Simulation summary

[r2SCAN+U fit to orders] Fe2O(PO4) (C2/c), transition: Néel (remark: from a doubtful fit): paramagnetic Curie temperature θp by total-energy mapping of magnetic orders = 125 K